{"formula": "nickel monosilicide (NiSi)", "sg": "Pnma, No. 62", "case": "silicon interstitial (Si_{i}), lowest-energy non-dumbbell interstitial found, in an open site", "xc": "r²SCAN + dilute-defect thermodynamics", "remark": "not checked against measurements", "effective formation energy at 300 °C in the stoichiometric crystal [eV]": 3.62, "apparent defect formation energy at 300 °C, 0.2 at.% excess Ni [eV]": 4.50, "apparent defect formation energy at 300 °C, 0.2 at.% excess Si [eV]": 2.39}
{"formula": "AlCl3 on the bare niobium (110) surface", "case": "adsorbed as the whole molecule, 0.81 per square nanometre", "xc": "rev-vdW-DF2", "remark": "at best metastable, as a reacted form is lower in r2SCAN+rVV10", "minimum Al-Nb distance between adsorbate Al and surface Nb [Å]": 2.75}